Calculations on Zr4BN3 [Pm-3m] with phonons alone in PBEsol, at 300 K yield an electron mean free path at 300 K of 7.1 nm.

Calculations on antiperovskite Co3SnC with r²SCAN+DMFT at 600 K with a fixed double counting, paramagnetic, with an assumed rate for phonons (remark: with mostly assumed scattering) yield an electrical resistivity at 600 K from dynamical mean-field theory of 91 μΩ cm and a DMFT Seebeck coefficient at 600 K of -41.2 μV K⁻¹.